With G0W0@r2SCAN (with r2SCAN's spin-orbit coupling added), we obtain for Sr2AgScO4 (P4/mmm) a calculated least direct gap by G0W0 with spin-orbit coupling of 3.58 eV and a calculated excess of the least direct gap over the band gap by G0W0 with spin-orbit coupling of 0.19 eV.
With RPBE, we obtain for the Pd2As(11-21) surface (P-62m) an adsorption energy of H by RPBE of -0.18 eV, an adsorption energy of OH by RPBE of 0.44 eV and an adsorption energy of H less that of OH by RPBE of -0.63 eV.